Computed values

Task: estimate the DFT-HSE06 result for AgAu2PSe4 in I222 (at 1.5 GPa).
Answer: theoretical energy gap 1.60 eV

Task: estimate the HSE03 result for Cu3RbSSe in P3m1.
Answer: effective mass of electrons 0.56 mₑ

Task: estimate the DFT-r2SCAN result for Ca2LaO6Ta in R-3 (+0.8% biaxial strain in the (0001) plane).
Answer: elastic strain energy 1.751 meV per atom and mean in-plane stress σ∥ (positive = tensile) 2.408 GPa

Q: What does CHGNet 0.3.0 (machine-learned potential) give for AlGa2P3 in P3m1 (+2% biaxial strain in the (0001) plane)?
A: The atomic volume is 21.2 Å3/atom.

Task: estimate the DFT-PBEsol result for NbW4 in I4/m.
Answer: K0 293 GPa

Task: estimate the DFT (LDA) result for Cu2GaInSe2Te2 in P1 (remark: doubtful: the gap is so narrow that the bands may be crossed or inverted).
Answer: theoretical minimum vertical band gap 0.042 eV

Task: estimate the MACE-MPA-0 (machine-learned potential) result for YRu2P2 in I4/mmm (remark: without LO-TO splitting).
Answer: top zone-centre optical mode 351 cm^-1

Task: estimate the OFR2 result for Cd2Se3Te3Zn4 in P3m1.
Answer: atomic volume 26.9 Å3/atom

Task: estimate the DFT-HSE06 result for LaMg2O6Ta in R-3.
Answer: ΔHf -2.99 eV per atom

Q: What does DFT-PBEsol give for Al5As2P3 in R3m?
A: The direction-averaged hole mass mh (harmonic mean) is 0.345 mₑ, the isotropic shear modulus μ (Hill approximation) is 43.11 GPa, the E_VRH is 109.8 GPa, the C11 is 146.6 GPa and the C12 is 52.25 GPa.

Q: What does TM give for Cd4S3Te in Pmn2_1?
A: The theoretical energy gap is 1.10 eV.

Q: What does DFT-HSE06 give for Co6Ga3Nb2Ta in Immm?
A: The ΔHf is -0.43 eV per atom.

Task: estimate the DFT-PBEsol result for LaAlF6 in Fm-3m (remark: doubtful).
Answer: direction-averaged hole mass mh (harmonic mean) 5.621 mₑ

Task: estimate the WC result for Ti4O in Pm-3m.
Answer: electronic DOS in a window of about ±0.4 eV centered on the Fermi energy 0.918 states/eV per atom

Task: estimate the SevenNet-0+D3(BJ) (machine-learned potential) result for GaHRbSb in P3m1 (remark: without LO-TO splitting).
Answer: top zone-centre optical mode 1612 cm^-1

Task: estimate the r²SCAN+SOC result for AlCsS2 in C2/c.
Answer: direction-averaged hole mass mh (harmonic mean) 1.928 mₑ